First-principles data

- CrS2 (space group P-3m1): r2SCAN+rVV10 exfoliation energy (E_exf) 31.3 meV/Å^2, exfoliation energy 101 meV per atom, monolayer density of states at the Fermi level 0.71 per eV per atom, monolayer work function 6.44 eV, net moment μ_net of the free-standing layer 2.1 μB per formula unit
- CsC4O3SF9 (space group P21): r2SCAN+rVV10 exfoliation energy (E_exf) 9.6 meV/Å^2, exfoliation energy 8 meV per atom, monolayer E_vac − E_VBM 7.44 eV, electron affinity of an isolated layer 1.12 eV, layer thickness between outermost atomic planes 16.30 Å
- AsSeBr (space group P21/m): r2SCAN+rVV10 exfoliation energy (E_exf) 15.5 meV/Å^2, exfoliation energy 65 meV per atom, exfoliation energy for a more favorable stacking order 15.8 meV/Å^2, monolayer E_vac − E_VBM 6.11 eV
- Ba2MgPt (space group R3m): r2SCAN+rVV10 exfoliation energy (E_exf) 32.7 meV/Å^2, exfoliation energy 151 meV per atom, monolayer density of states at the Fermi level 0.76 per eV per atom, monolayer work function 2.46 eV, layer thickness between outermost atomic planes 4.33 Å
- Pd(IO3)2 (space group Pbca): r2SCAN+rVV10 exfoliation energy (E_exf) 49.5 meV/Å^2, exfoliation energy 96 meV per atom, monolayer E_vac − E_VBM 5.85 eV
- BiSbI6 (space group C2): r2SCAN+rVV10 exfoliation energy (E_exf) 12.0 meV/Å^2, exfoliation energy 73 meV per atom, exfoliation energy for a more favorable stacking order 12.3 meV/Å^2
- Pd4Te3Br4 (space group P-1): r2SCAN+rVV10 exfoliation energy (E_exf) 20.6 meV/Å^2, exfoliation energy 81 meV per atom, monolayer E_vac − E_VBM 6.25 eV
- CrSnS3 (space group P21/m): r2SCAN+rVV10 exfoliation energy (E_exf) 18.9 meV/Å^2, exfoliation energy 44 meV per atom, monolayer E_vac − E_VBM 5.63 eV
- TlInF2 (space group P4mm): r2SCAN+rVV10 exfoliation energy (E_exf) 32.3 meV/Å^2, exfoliation energy 127 meV per atom, rigid-layer exfoliation energy 55.6 meV/Å^2, vacuum level difference between the two sides of the monolayer 1.42 eV
- TaBS (space group R-3m): r2SCAN+rVV10 exfoliation energy (E_exf) 25.2 meV/Å^2, exfoliation energy 37 meV per atom, monolayer density of states at the Fermi level 0.15 per eV per atom, monolayer work function 5.52 eV, layer thickness between outermost atomic planes 6.39 Å
- Ba3Cu (space group Cmcm): r2SCAN+rVV10 exfoliation energy (E_exf) 44.2 meV/Å^2, exfoliation energy 281 meV per atom, monolayer density of states at the Fermi level 1.19 per eV per atom, monolayer work function 2.56 eV, layer thickness between outermost atomic planes 4.27 Å
- Sr2NiIrGe2 (space group Ibam): r2SCAN+rVV10 exfoliation energy (E_exf) 55.3 meV/Å^2, exfoliation energy 152 meV per atom, monolayer density of states at the Fermi level 0.80 per eV per atom, monolayer work function 2.72 eV, layer thickness between outermost atomic planes 5.23 Å
- VMoTe4 (space group Cm): r2SCAN+rVV10 exfoliation energy (E_exf) 26.5 meV/Å^2, exfoliation energy 99 meV per atom, monolayer density of states at the Fermi level 0.36 per eV per atom, vacuum level difference between the two sides of the monolayer 0.06 eV, layer thickness between outermost atomic planes 4.08 Å
- TiGeSe3 (space group P-1): r2SCAN+rVV10 exfoliation energy (E_exf) 19.7 meV/Å^2, exfoliation energy 70 meV per atom, monolayer E_vac − E_VBM 5.17 eV, electron affinity of an isolated layer 4.80 eV
- MnPtCl6 (space group C2): r2SCAN+U+rVV10 exfoliation energy (E_exf) 12.5 meV/Å^2, exfoliation energy 52 meV per atom, monolayer E_vac − E_VBM 7.31 eV
- Mo2Sb2O11 (space group R-3m): r2SCAN+rVV10 exfoliation energy (E_exf) 30.2 meV/Å^2, exfoliation energy 55 meV per atom, monolayer E_vac − E_VBM 8.51 eV, electron affinity of an isolated layer 5.71 eV